DFT results

Compound; Space group; Case; Theory; Remark; Result
4H-SiC; P63mc; Be on Si's site, 4H polytype, charge -1, spin 1/2, on the hexagonal site of Si, about Cs symmetry, nucleus: C with 1 Be at 1.83 Å and 3 Si at 1.85 to 1.86 Å, 3.21 Å from the atom with the most spin, mean of 2 alike; r²SCAN on HSE06 geometries; in a test radical the isotropic part was over 25% off the all-electron value; "isotropic ¹³C hyperfine coupling a 13.4 MHz; axial ¹³C hyperfine coupling b (A∥ = a + 2b) 5.18 MHz"
cubic diamond (C); -; (B_C + B_C) complex, charge -1, spin 1/2, about D3d symmetry, nucleus: C with 4 C at 1.54 to 1.55 Å, 2.85 Å from the atom with the most spin, mean of 6 alike; PBEsol on HSE06 geometries; -; "isotropic ¹³C hyperfine coupling a -1.64 MHz; axial ¹³C hyperfine coupling b (A∥ = a + 2b) 0.33 MHz; net spin on the atom (in its Voronoi cell) 0.000 electrons"